DFT results

compound & case & functional & remark & C_Q(¹⁷O) [MHz] \\
\hline
low-density a-InGaZnO₄ (ρ = 5.24 g/cm³) & O atom (bonded to 2 In, 1 Ga and 1 Zn at 1.87 to 2.56 Å), non-defective cell, melt-quench realization 5 & HSE06 on r²SCAN geometries & such values missed their lab check; a learned potential made the glass & 2.93 \\